At the HSE06 level, a Si dangling bond (backed by three Si, a centre of the Pb family) near the interface of N-containing SiO2 on Si(001) (1.0 Å on the silicon side of interface no. 1) (remark: one site in one model) shows a spin-only total magnetic moment of the supercell, charge state 0 of 1 μB, a shortest interatomic distance from the Si atom to a bonded neighbor, Si, charge state 0 of 2.302 Å, an IAO charge on the silicon atom (q = 0) of -0.12 e and a largest Hirshfeld-projected spin on any one atom, an Si atom, charge state 0 of 0.60 μB. According to HSE06, an O vacancy with added N near the interface of amorphous Al2O3 on amorphous InGaZnO4 (0.4 Å into the amorphous Al2O3 from interface 2) (remark: one site in one model) has a spin-only total magnetic moment of the supercell, charge state +1 of 0.00 μB, a d(N–O), shortest bond of the N atom, q = +1 of 1.49 Å and an IAO charge on the nitrogen atom (q = +1) of -0.64 e. According to HSE06, an O vacancy in the interfacial region of orthorhombic Hf0.5Zr0.5O2(100) on amorphous SiO2 (d = 1.9 Å from interface 1 into a-SiO2, local coordination 2 × Si) (remark: one site in one model; the defect moves or rebonds away from this site) has a spin-only total magnetic moment of the supercell, charge state +2 of 0.00 μB and a smallest Si-Si interatomic distance across the vacant site (charge state +2) of 4.44 Å. According to HSE06, the in-layer In interstitial in free-standing InSe monolayer (remark: the same atoms are lower as another defect; such sites, shapes and spins missed their lab check) has a net spin magnetic moment (q = +2) of 1 μB, a net spin magnetic moment (q = +1) of 0.0 μB, a net spin magnetic moment (q = 0) of 1 μB and a net spin magnetic moment (q = -1) of 0.0 μB. According to HSE06, V_N near the Si3N4/Al0.25Ga0.75N interface on the polar faces of Al0.25Ga0.75N (Si3N4/Al0.25Ga0.75N interface #2 (N-polar, (000-1)), 4.0 Å on the amorphous Si3N4 side, bonded to 3 Si) (remark: one site in one model) has a spin-only total magnetic moment of the supercell, charge state 0 of 1 μB, a smallest Si-Si interatomic distance across the vacant site (charge state 0) of 2.47 Å and a largest Hirshfeld-projected spin on any one atom, an Si atom, charge state 0 of 0.33 μB. At the HSE06 level, N substituting for O together with added F near the amorphous SiO2/amorphous InGaZnO4 interface (structural model 2) (3.5 Å deep in a-InGaZnO4, measured from interface 1) (remark: one site in one model) shows a spin-only total magnetic moment of the supercell, charge state +3 of 1 μB and a largest Hirshfeld-projected spin on any one atom, an N atom, charge state +3 of 0.51 μB. According to HSE06, Ta_Mo–H_ad complex in free-standing monolayer 2H-MoSe2 (remark: the same atoms are lower as another defect; such sites, shapes and spins missed their lab check) has a net spin magnetic moment (q = +1) of 1 μB, a nearest-neighbor distance of the Ta atom (to Se) in the +1 charge state of 2.53 Å, a Bader charge on Ta (q = +1) of 1.67 e, a nearest-neighbor distance of the H atom (to Se) in the +1 charge state of 1.68 Å, a Δz of H above the outermost atomic plane (q = +1) of 0.16 Å and a Bader charge on H (q = +1) of -0.05 e. At the HSE06 level, interstitial H near the interface of Si0.75Ge0.25 strained to Si(001) (Si0.75Ge0.25 side of interface 1, 1.3 Å in, coordinated by 2 Si when charged +1 and by 1 Si when charged -1) (remark: one site in one model) shows a spin-only total magnetic moment of the supercell, charge state 0 of 1 μB, a d(H–Si), shortest bond of the H atom, q = 0 of 1.579 Å, an IAO charge on the hydrogen atom (q = 0) of -0.10 e and a largest Hirshfeld-projected spin on any one atom, an Ge atom, charge state 0 of 0.18 μB. According to r2SCAN+rVV10, one Ar atom on free-standing monolayer h-BN with a divacancy (at the equilibrium physisorption geometry) has a total spin moment Ms of 0.00 μB. At the HSE06 level, a near-interface O vacancy in SiO2/4H-SiC(1-100) (d = 5.5 Å from interface 2 into a-SiO2, local coordination 2 × Si) (remark: one site in one model) shows a spin-only total magnetic moment of the supercell, charge state 0 of 0.00 μB and a smallest Si-Si interatomic distance across the vacant site (charge state 0) of 2.48 Å. According to HSE06, a vacant O site near the interface of amorphous Al2O3 on bixbyite-phase In2O3(001) (d = 1.9 Å from interface 2 into a-Al2O3, local coordination 3 × Al) (remark: one site in one model) has a spin-only total magnetic moment of the supercell, charge state +1 of 1 μB, a smallest Al-Al interatomic distance across the vacant site (charge state +1) of 2.82 Å and a largest Hirshfeld-projected spin on any one atom, an Al atom, charge state +1 of 0.37 μB. According to HSE06, an O vacancy near the interface of amorphous HfO2 on amorphous In2O3 (2.6 Å into the amorphous In2O3 from interface 2, at a site bonded to 4 In) (remark: one site in one model) has a spin-only total magnetic moment of the supercell, charge state +2 of 0.00 μB and a smallest In-In interatomic distance across the vacant site (charge state +2) of 3.52 Å.